Task: estimate the DFT (r2SCAN) result for B2 C1 Ce1 Ni2 in I4/mmm.
Answer: V_zz at the Ni nucleus 2.82 ×10²¹ V/m², asymmetry parameter η of the Ni EFG tensor 0.00, unsigned quadrupole coupling constant (QCC) of Ni 11.1 MHz, highest Ni NQR frequency 5.53 MHz, V_zz at the B nucleus -1.11 ×10²¹ V/m² and asymmetry parameter η of the B EFG tensor 0.00

Task: estimate the DFT (r2SCAN) result for Au4 Cu1 Si1 in P-1.
Answer: V_zz at the Cu nucleus 1.05 ×10²¹ V/m², asymmetry parameter η of the Cu EFG tensor 0.91, unsigned quadrupole coupling constant (QCC) of Cu 5.60 MHz, highest Cu NQR frequency 3.17 MHz, V_zz at the Si nucleus 1.54 ×10²¹ V/m² and asymmetry parameter η of the Si EFG tensor 0.96

Task: estimate the DFT (r2SCAN) result for Ag5 S6 Sb1 in C2/m.
Answer: V_zz at the Sb nucleus 1.48 ×10²¹ V/m², asymmetry parameter η of the Sb EFG tensor 0.71, unsigned quadrupole coupling constant (QCC) of Sb 19.4 MHz and highest Sb NQR frequency 5.40 MHz

Q: What does DFT (r2SCAN) give for pyrostilpnite (Ag3SbS3)?
A: The V_zz at the Sb nucleus is -25.0 ×10²¹ V/m², the asymmetry parameter η of the Sb EFG tensor is 0.27, the unsigned quadrupole coupling constant (QCC) of Sb is 329 MHz and the highest Sb NQR frequency is 97.3 MHz.

Q: What does DFT (r2SCAN) give for Ge3 Mn1 Pt4 Sr2 in P-4m2?
A: The V_zz at the Sr nucleus is 1.33 ×10²¹ V/m², the asymmetry parameter η of the Sr EFG tensor is 0.37, the unsigned quadrupole coupling constant (QCC) of Sr is 9.84 MHz, the highest Sr NQR frequency is 1.62 MHz, the V_zz at the Mn nucleus is 3.37 ×10²¹ V/m² and the asymmetry parameter η of the Mn EFG tensor is 0.00.

Q: What does r²SCAN+rVV10 give for Eu1 Fr2 I6 Na1 in Fm-3m?
A: The V_zz at the Fr nucleus is -0.62 ×10²¹ V/m², the asymmetry parameter η of the Fr EFG tensor is 0.00, the V_zz at the Na nucleus is 0.02 ×10²¹ V/m², the V_zz at the I nucleus is 11.3 ×10²¹ V/m², the asymmetry parameter η of the I EFG tensor is 0.20 and the unsigned quadrupole coupling constant (QCC) of I is 188 MHz.

Q: What does DFT (r2SCAN) give for Cs3 F6 N3 O9 Sb2 in C2/c?
A: The V_zz at the Sb nucleus is -34.8 ×10²¹ V/m², the asymmetry parameter η of the Sb EFG tensor is 0.04, the unsigned quadrupole coupling constant (QCC) of Sb is 457 MHz and the highest Sb NQR frequency is 137 MHz.

Task: estimate the DFT (r2SCAN) result for CaLaPdSn2 in C2/m.
Answer: V_zz at the Ca nucleus 0.85 ×10²¹ V/m², asymmetry parameter η of the Ca EFG tensor 0.99, unsigned quadrupole coupling constant (QCC) of Ca 0.836 MHz, highest Ca NQR frequency 0.160 MHz, V_zz at the La nucleus 5.16 ×10²¹ V/m² and asymmetry parameter η of the La EFG tensor 0.14

Task: estimate the DFT (r2SCAN) result for ordered YNi2Ga1.5Al0.5 in P-4m2.
Answer: V_zz at the Y nucleus 3.44 ×10²¹ V/m², asymmetry parameter η of the Y EFG tensor 0.31, V_zz at the Al nucleus -1.30 ×10²¹ V/m², asymmetry parameter η of the Al EFG tensor 0.00, unsigned quadrupole coupling constant (QCC) of Al 4.62 MHz and highest Al NQR frequency 1.39 MHz

Task: estimate the DFT (r2SCAN) result for Sc4SbS3 in P63/mmc.
Answer: V_zz at the Sb nucleus -3.75 ×10²¹ V/m², asymmetry parameter η of the Sb EFG tensor 0.00, unsigned quadrupole coupling constant (QCC) of Sb 49.2 MHz and highest Sb NQR frequency 14.8 MHz

Q: What does DFT (r2SCAN) give for Cu1 Nd3 S7 Si1 in P63?
A: The V_zz at the Cu nucleus is 8.36 ×10²¹ V/m², the asymmetry parameter η of the Cu EFG tensor is 0.00, the unsigned quadrupole coupling constant (QCC) of Cu is 44.5 MHz, the highest Cu NQR frequency is 22.2 MHz, the V_zz at the Si nucleus is -0.93 ×10²¹ V/m² and the asymmetry parameter η of the Si EFG tensor is 0.00.

Task: estimate the DFT (r2SCAN) result for N3 Pa1 Sr2 in Fddd.
Answer: V_zz at the Pa nucleus 31.3 ×10²¹ V/m² and asymmetry parameter η of the Pa EFG tensor 0.09

Task: estimate the DFT (r2SCAN) result for Al2 Mo1 Ti5 in I4/mmm.
Answer: V_zz at the Mo nucleus 5.25 ×10²¹ V/m², asymmetry parameter η of the Mo EFG tensor 0.03, unsigned quadrupole coupling constant (QCC) of Mo 2.79 MHz, highest Mo NQR frequency 0.837 MHz, V_zz at the Al nucleus -1.69 ×10²¹ V/m² and asymmetry parameter η of the Al EFG tensor 0.04

Q: What does r²SCAN+rVV10 give for insizwaite (PtBi2)?
A: The V_zz at the Bi nucleus is 8.73 ×10²¹ V/m², the asymmetry parameter η of the Bi EFG tensor is 0.00, the unsigned quadrupole coupling constant (QCC) of Bi is 89.1 MHz and the highest Bi NQR frequency is 14.8 MHz.

Q: What does r²SCAN+rVV10 give for C7H9ClN4O4S in P-1?
A: The V_zz at the S nucleus is 20.8 ×10²¹ V/m², the asymmetry parameter η of the S EFG tensor is 0.63, the unsigned quadrupole coupling constant (QCC) of S is 35.0 MHz, the highest S NQR frequency is 18.6 MHz, the V_zz at the Cl nucleus is -0.42 ×10²¹ V/m² and the asymmetry parameter η of the Cl EFG tensor is 0.81.

Task: estimate the DFT (r2SCAN) result for Ba2 Ga6 Ni1 Rh1 in R-3m.
Answer: V_zz at the Ba nucleus -7.27 ×10²¹ V/m², asymmetry parameter η of the Ba EFG tensor 0.00, unsigned quadrupole coupling constant (QCC) of Ba 41.5 MHz, highest Ba NQR frequency 20.7 MHz, V_zz at the Ni nucleus 2.45 ×10²¹ V/m² and asymmetry parameter η of the Ni EFG tensor 0.00